| Crystal | Case | Theory | Result |
|---|---|---|---|
| transition state for the gas-phase protolysis reaction Nb(CH3)3Cl2 + HI → Nb(CH3)3ClI + HCl | reaction path with 2S+1 = 1 | ωB97X-D3(BJ) | Nb-Cl distance (breaking bond) 2.56 Å; Nb-Cl Mayer bond order (breaking bond) 0.68; H-I distance (breaking bond) 1.83 Å; H-I Mayer bond order (breaking bond) 0.53; Nb-I distance (forming bond) 2.98 Å; Nb-I Mayer bond order (forming bond) 0.61 |
| gas-phase reaction Nb(NH2)Cl4 + NH3 → Nb(NH2)2Cl3 + HCl | - | ωB97X-D3(BJ) | Nb-Cl distance (reacting bond in the first reactant) 2.27 Å; Nb-Cl Mayer bond order (reacting bond in the first reactant) 1.09; Hirshfeld charge on the Nb in the first reactant 0.77 e; H-N distance (reacting bond in the second reactant) 1.01 Å; H-N Mayer bond order (reacting bond in the second reactant) 1.00 |
| gas-phase reaction NbCl5 + CH3SH → Nb(CH3S)Cl4 + HCl | - | ωB97X-D3(BJ) | Nb-Cl distance (reacting bond in the first reactant) 2.30 Å; Nb-Cl Mayer bond order (reacting bond in the first reactant) 1.13; Hirshfeld charge on the Nb in the first reactant 0.74 e; H-S distance (reacting bond in the second reactant) 1.34 Å; H-S Mayer bond order (reacting bond in the second reactant) 0.98 |